Relaxed structures from a DFT study of HfCp2Cl2 adsorbed on hydroxylated monoclinic ZrO2(-111), with 4.5 bridging OH per nm²

They can include metastable forms and reference structures, such as a clean host or a free molecule. Learned potentials proposed many of the starting structures, and made any amorphous part.

A slab (C10Cl2H22HfO78Zr36), relaxed in r2SCAN+rVV10 with the first 45 atoms held:
149
Lattice="11.9703 0 0 -4.9808 11.1149 0 0 0 31" pbc="T T F"
H 0.136 2.003 5.001
H 6.455 5.707 5.001
H 0.808 9.414 5
H 7.439 2.711 5.131
H 1.79 6.416 5.131
H -3.862 10.115 5.135
O -0.314 2.757 5.399
O 6.005 6.461 5.4
O 0.357 10.167 5.4
O 7.946 3.331 5.665
O 2.297 7.037 5.664
O -3.355 10.739 5.665
O 10.665 0.424 6.316
O 5.014 4.129 6.315
O -0.636 7.834 6.316
O 4.149 0.677 6.63
O 8.146 0.699 6.563
Zr 9.684 2.355 6.648
O -1.501 4.382 6.631
O 2.496 4.404 6.561
Zr 4.033 6.059 6.648
O -3.155 8.109 6.562
O 4.819 8.087 6.63
Zr -1.617 9.764 6.647
Zr 3.741 2.632 7.046
Zr -1.91 6.337 7.046
Zr 4.411 10.042 7.046
Zr 6.226 0.108 7.101
Zr 0.575 3.813 7.1
Zr 6.894 7.518 7.101
O 1.75 2.014 7.175
O 8.07 5.719 7.178
O 2.42 9.424 7.178
Zr 0.501 0.4 7.405
Zr 6.821 4.106 7.405
Zr 1.17 7.811 7.405
O 5.89 2.14 7.743
O 0.24 5.845 7.743
O 6.559 9.55 7.743
O -0.659 2.231 8.026
O 5.661 5.936 8.027
O 0.011 9.641 8.027
O 8.57 3.07 8.241
O 2.919 6.775 8.241
O -2.731 10.48 8.24
O 3.801 3.024 8.993
O -1.844 6.733 8.974
O 4.464 10.414 8.985
O 6.682 0.185 9.325
O 1.044 3.902 9.317
O 7.34 7.608 9.308
O 0.246 0.323 9.545
O 6.555 4.02 9.543
O 0.919 7.721 9.548
Zr -0.087 5.732 9.837
Zr 6.23 9.447 9.841
Zr 5.546 2.041 9.874
O 4.243 0.468 10.004
O -1.403 4.169 9.99
O 4.916 7.872 10.056
Zr -0.279 2.348 10.168
Zr 8.621 3.556 10.246
Zr 6.046 6.037 10.164
Zr 0.393 9.744 10.176
Zr 2.974 7.253 10.28
Zr -2.679 10.978 10.256
O 9.746 1.723 10.412
O 4.094 5.44 10.441
O -1.554 9.143 10.423
Zr 8.419 0.161 10.575
Zr 2.797 3.855 10.598
Zr -2.877 7.576 10.557
O 8.11 5.587 10.841
O 1.783 1.891 10.898
O 2.462 9.258 10.91
O 7.307 1.998 11.093
O 1.653 5.694 11.118
O -3.996 9.409 11.091
O -1.141 6.574 11.408
O 5.201 10.297 11.428
O 4.536 2.897 11.483
O -0.215 2.862 12.183
O 6.098 6.475 12.205
O 0.457 10.28 12.182
O 8.991 3.662 12.371
O -2.3 11.073 12.384
O 3.349 7.319 12.541
O 8.077 0.051 12.667
O 2.515 3.823 12.723
O -3.203 7.468 12.657
Zr 1.502 1.789 13.035
Zr 7.879 5.459 12.99
Zr 2.185 9.209 13.05
O 0.892 7.602 13.106
O 0.268 0.174 13.186
O 6.549 3.891 13.17
Zr 7.722 2.088 13.298
Zr 2.008 5.789 13.305
Zr -1.09 6.982 13.34
Zr -3.502 9.515 13.299
Zr 5.253 10.721 13.354
Zr 4.59 3.296 13.493
O 9.799 1.535 13.743
O 5.788 1.499 13.75
Zr -1.375 3.547 13.781
O 0.132 5.198 13.752
Zr 5.132 7.388 13.78
O -1.471 8.937 13.794
O 6.521 8.939 13.795
Zr -0.677 10.99 13.761
O 3.306 1.782 14.095
O -2.33 5.474 14.113
O 4.003 9.212 14.113
O 3.924 5.323 14.352
O 0.286 2.485 14.675
O 6.827 6.252 14.651
O 1.034 10.016 14.734
O 8.597 3.145 14.983
O -2.654 10.582 15.012
H 8.101 3.839 15.432
H 2.235 3.94 15.422
H 0.912 9.343 15.414
H 1.9 0.207 15.463
H 0.651 2.799 15.518
H 7.173 6.574 15.485
Cl 1.896 6.977 15.818
O 4.81 7.299 15.899
Cl 5.448 3.575 16.127
H 4.367 8.115 16.158
C 2.091 3.887 16.503
Hf 3.91 5.48 16.579
H 0.235 5.146 16.775
H 3.297 2.033 16.933
C 0.797 4.271 17.063
C 2.426 2.63 17.156
C 0.453 3.364 18.035
C 1.464 2.35 18.097
H 5.092 7.833 18.392
H 6.432 5.52 18.468
C 5.368 5.645 18.61
C 4.66 6.864 18.578
H -0.425 3.414 18.664
H 1.47 1.51 18.779
C 3.291 6.583 18.769
H 2.487 7.302 18.773
C 4.435 4.61 18.876
H 4.655 3.558 18.951
C 3.157 5.186 18.972
H 2.235 4.653 19.138

A slab (C10Cl2H22HfO78Zr36), relaxed in r2SCAN+rVV10 with the first 45 atoms held:
149
Lattice="11.9703 0 0 -4.9808 11.1149 0 0 0 31" pbc="T T F"
H 0.136 2.003 5.001
H 6.455 5.707 5.001
H 0.808 9.414 5
H 7.439 2.711 5.131
H 1.79 6.416 5.131
H -3.862 10.115 5.135
O -0.314 2.757 5.399
O 6.005 6.461 5.4
O 0.357 10.167 5.4
O 7.946 3.331 5.665
O 2.297 7.037 5.664
O -3.355 10.739 5.665
O 10.665 0.424 6.316
O 5.014 4.129 6.315
O -0.636 7.834 6.316
O 4.149 0.677 6.63
O 8.146 0.699 6.563
Zr 9.684 2.355 6.648
O -1.501 4.382 6.631
O 2.496 4.404 6.561
Zr 4.033 6.059 6.648
O -3.155 8.109 6.562
O 4.819 8.087 6.63
Zr -1.617 9.764 6.647
Zr 3.741 2.632 7.046
Zr -1.91 6.337 7.046
Zr 4.411 10.042 7.046
Zr 6.226 0.108 7.101
Zr 0.575 3.813 7.1
Zr 6.894 7.518 7.101
O 1.75 2.014 7.175
O 8.07 5.719 7.178
O 2.42 9.424 7.178
Zr 0.501 0.4 7.405
Zr 6.821 4.106 7.405
Zr 1.17 7.811 7.405
O 5.89 2.14 7.743
O 0.24 5.845 7.743
O 6.559 9.55 7.743
O -0.659 2.231 8.026
O 5.661 5.936 8.027
O 0.011 9.641 8.027
O 8.57 3.07 8.241
O 2.919 6.775 8.241
O -2.731 10.48 8.24
O 3.801 3.022 8.995
O -1.843 6.732 8.974
O 4.464 10.414 8.985
O 6.681 0.184 9.326
O 1.044 3.902 9.318
O 7.34 7.609 9.308
O 0.245 0.323 9.544
O 6.555 4.02 9.543
O 0.919 7.721 9.548
Zr -0.087 5.733 9.839
Zr 6.23 9.445 9.84
Zr 5.545 2.042 9.874
O 4.245 0.467 10.008
O -1.403 4.169 9.989
O 4.915 7.871 10.054
Zr -0.279 2.347 10.167
Zr 8.621 3.558 10.244
Zr 6.046 6.038 10.166
Zr 0.392 9.742 10.177
Zr 2.974 7.25 10.28
Zr -2.68 10.978 10.256
O 9.744 1.722 10.412
O 4.096 5.438 10.443
O -1.555 9.144 10.418
Zr 8.419 0.159 10.574
Zr 2.796 3.854 10.601
Zr -2.876 7.578 10.557
O 8.11 5.588 10.838
O 1.784 1.892 10.896
O 2.462 9.254 10.913
O 7.307 1.998 11.092
O 1.654 5.693 11.116
O -3.997 9.41 11.09
O -1.14 6.576 11.411
O 5.196 10.292 11.428
O 4.54 2.896 11.489
O -0.214 2.859 12.18
O 6.099 6.482 12.205
O 0.448 10.265 12.188
O 8.995 3.666 12.367
O -2.307 11.075 12.38
O 3.354 7.315 12.549
O 8.073 0.05 12.667
O 2.513 3.82 12.723
O -3.203 7.47 12.654
Zr 1.501 1.787 13.034
Zr 7.886 5.464 12.986
Zr 2.183 9.198 13.05
O 0.894 7.598 13.106
O 0.262 0.177 13.184
O 6.554 3.892 13.16
Zr 7.727 2.093 13.289
Zr 2.009 5.782 13.312
Zr -1.087 6.988 13.345
Zr -3.506 9.518 13.296
Zr 5.247 10.72 13.351
Zr 4.6 3.304 13.498
O 9.797 1.535 13.741
O 0.128 5.191 13.74
O 5.806 1.511 13.801
Zr -1.371 3.552 13.774
Zr 5.133 7.388 13.785
O -1.475 8.948 13.771
O 6.508 8.947 13.791
Zr -0.68 10.988 13.765
O 3.32 1.776 14.078
O -2.327 5.476 14.112
O 3.987 9.221 14.136
O 3.927 5.305 14.355
O 6.842 6.273 14.628
O 0.284 2.493 14.675
O 1.029 9.994 14.731
O 8.6 3.143 14.982
O -2.655 10.588 15.006
H 8.101 3.834 15.434
H 2.268 3.876 15.43
H 1.518 10.416 15.441
H 1.907 0.208 15.474
H 0.646 2.801 15.522
H 7.117 6.466 15.525
Cl 1.867 6.872 15.82
O 4.829 7.256 15.904
Cl 5.512 3.644 16.161
H 4.483 8.088 16.241
C 2.173 3.744 16.508
Hf 3.873 5.47 16.598
H 3.417 1.887 16.764
H 0.337 4.977 16.961
C 2.554 2.458 17.066
C 0.92 4.091 17.168
C 1.65 2.115 18.045
C 0.641 3.13 18.111
H 6.099 6.753 18.41
H 3.76 8.08 18.384
C 5.124 6.326 18.592
C 3.894 7.025 18.575
H 1.701 1.237 18.675
H -0.193 3.143 18.8
C 2.862 6.099 18.831
H 5.57 4.175 18.943
C 4.844 4.97 18.874
H 1.805 6.311 18.851
C 3.448 4.828 19.013
H 2.913 3.909 19.193
